First-principles data

Q: What does r2SCAN+D3(BJ)-ATM give for As3MgO6Rb (R3)?
A: The volume is 18.0 Å³/atom.

Q: What does PBEsol give for AlMgMn (Pmmm)?
A: The volume is 18.1 Å³/atom.

Task: estimate the r2SCAN result for ordered Zr0.25Ti0.75S2 (R-3m).
Answer: volume 20.7 Å³/atom

Q: What does MS-B86bl give for Cl6RbSbZn (P312)?
A: The volume is 33.9 Å³/atom.